Computed values

Q: What does SCAN+rVV10 give for Ga2At3 (I41/amd) (+1.5% biaxial strain in the (110) plane) (remark: doubtful)?
A: The N(E) within ~0.2 eV of EF is 0.117 states/eV per atom.

Q: What does MS-PBEl give for trigonal VWSi2C4 (P3m1) (using the HfWSi2C4 cell parameters)?
A: The N(E) within ~0.2 eV of EF is 0.364 states/eV per atom.

Q: What does r2SCAN give for B2 CoGa?
A: The N(E) within ~0.2 eV of EF is 0.631 states/eV per atom, the average Fermi velocity is 2.635 10⁵ m/s, the VRH shear modulus G is 82.92 GPa, the isotropic Young's modulus in the Voigt–Reuss–Hill (VRH) scheme is 218.7 GPa, the single-crystal elastic constant C11 is 261.5 GPa and the single-crystal elastic constant C12 is 171.4 GPa.

Q: What does HSE06 give for NbRu3 (P63/mmc)?
A: The N(E) within ~0.2 eV of EF is 0.867 states/eV per atom.

Task: estimate the OFR2 result for tetragonal Nb-Au compound Nb3Au2 (I4/mmm) (uniaxial [100] strain of +1.5%).
Answer: N(E) within ~0.2 eV of EF 0.674 states/eV per atom, energy relative to the unstrained structure 1.644 meV atom⁻¹ and tension-positive uniaxial stress 1.922 GPa

Task: estimate the PBEsol+U+SOC result for tetragonal EuAg2Si2 (europium silver silicide) (I4/mmm).
Answer: N(E) within ~0.2 eV of EF 0.308 states/eV per atom, maximum spin magnetic moment on a single atom 6.647 Bohr magnetons and largest absolute orbital contribution to an atom's magnetic moment 0.086 Bohr magnetons

Task: estimate the optB88-vdW result for TaRh2Cu (P4/mmm).
Answer: N(E) within ~0.2 eV of EF 0.180 states/eV per atom and average Fermi velocity 5.313 10⁵ m/s

Task: estimate the r2SCAN+SOC result for cubic HfSi7 (hafnium silicide) (Fm-3m).
Answer: N(E) within ~0.2 eV of EF 0.349 states/eV per atom

Q: What does r2SCAN+SOC give for orthorhombic NbTaW2Si2 (niobium tantalum tungsten silicide) (Fmm2)?
A: The N(E) within ~0.2 eV of EF is 0.693 states/eV per atom.

Task: estimate the PBEsol result for Hf2Te (I4/mmm).
Answer: N(E) within ~0.2 eV of EF 0.719 states/eV per atom, average Fermi velocity 4.807 10⁵ m/s, direction-averaged ωp 4.819 eV, Drude ħω_p (ab-plane component) 4.649 eV, ħω_p,c 5.142 eV and ρ × λ (directional average) 11.73 10⁻¹⁶ Ω m²

Q: What does r2SCAN+rVV10 give for tetragonal trinickel silicide (I4/mmm)?
A: The N(E) within ~0.2 eV of EF is 0.593 states/eV per atom and the average Fermi velocity is 3.865 10⁵ m/s.

Q: What does optB88-vdW give for tetragonal Mo-Ru-Al compound Mo2Ru3Al (P4/mmm)?
A: The N(E) within ~0.2 eV of EF is 0.911 states/eV per atom.

Task: estimate the r2SCAN+SOC result for tetragonal Nb-W-Mo compound NbW2Mo5 (I4/mmm).
Answer: N(E) within ~0.2 eV of EF 0.492 states/eV per atom

Q: What does PBEsol give for SrIn2Ag3 (P6/mmm)?
A: The N(E) within ~0.2 eV of EF is 0.444 states/eV per atom, the VRH shear modulus G is 26.80 GPa, the isotropic Young's modulus in the Voigt–Reuss–Hill (VRH) scheme is 70.59 GPa, the single-crystal elastic constant C11 is 87.65 GPa, the single-crystal elastic constant C12 is 45.39 GPa and the single-crystal elastic constant C13 is 47.84 GPa.

Task: estimate the r2SCAN result for tetragonal Zn-Cd-Al compound Zn2CdAl2 (I4/mmm) (using the Zn2InAl2 cell parameters).
Answer: N(E) within ~0.2 eV of EF 0.390 states/eV per atom, direction-averaged ωp 8.314 eV, Drude ħω_p (ab-plane component) 8.772 eV, ħω_p,c 7.311 eV, ρ × λ (directional average) 8.192 10⁻¹⁶ Ω m² and ab-plane ρ × λ 7.761 10⁻¹⁶ Ω m²

Q: What does HISS give for tetragonal LaAg2HgSi (lanthanum silver mercury silicide) (I4mm)?
A: The N(E) within ~0.2 eV of EF is 0.328 states/eV per atom.

Q: What does PBEsol give for cubic In-Sc-Cu compound InScCu4 (F-43m)?
A: The N(E) within ~0.2 eV of EF is 0.111 states/eV per atom.

Q: What does rMS-RPBEl give for Sc2ZnIn (P4/mmm) (+6.75% shear strain between [100] and [001])?
A: The N(E) within ~0.2 eV of EF is 0.735 states/eV per atom, the average Fermi velocity is 3.114 10⁵ m/s, the energy relative to the unstrained structure is 20.82 meV atom⁻¹ and the τ is 4.555 GPa.

Task: estimate the vdW-DF-cx result for cubic Ba2SnNbO6 (barium tin niobium oxide) (Fm-3m) (using the Ba2SnBiO6 cell parameters).
Answer: N(E) within ~0.2 eV of EF 0.189 states/eV per atom

Q: What does SCAN give for monoclinic MgAgSe2O6 (C2/m)?
A: The N(E) within ~0.2 eV of EF is 0.238 states/eV per atom.

Task: estimate the optB88-vdW result for tetragonal Y-Zn-Ga compound Y3Zn2Ga (P4/mmm).
Answer: N(E) within ~0.2 eV of EF 0.914 states/eV per atom

Q: What does r2SCAN give for tetragonal V-Mo-Au compound V2MoAu (P4/mmm)?
A: The N(E) within ~0.2 eV of EF is 1.072 states/eV per atom and the average Fermi velocity is 2.733 10⁵ m/s.

Q: What does HSE06 give for tetragonal Co-Pt-Ni compound Co2PtNi (I4/mmm) ((100) biaxial strain, ε = -1%)?
A: The N(E) within ~0.2 eV of EF is 0.448 states/eV per atom, the near-EF spin polarization is -55.33 %, the maximum spin magnetic moment on a single atom is 2.295 Bohr magnetons, the energy relative to the unstrained structure is 1.223 meV atom⁻¹ and the average in-plane stress (σxx + σyy)/2 (tensile > 0) is -1.408 GPa.

Q: What does MS2 give for C11b Cr2Al (I4/mmm) (-1.6% biaxial strain in the (110) plane)?
A: The N(E) within ~0.2 eV of EF is 0.711 states/eV per atom, the average Fermi velocity is 3.263 10⁵ m/s, the energy relative to the unstrained structure is 8.436 meV atom⁻¹ and the average in-plane stress (σxx + σyy)/2 (tensile > 0) is -6.932 GPa.